First-principles data

CuAl3As2Se2 (P-4m2) by DFT-PBEsol -> elastic Debye temperature 332.4 K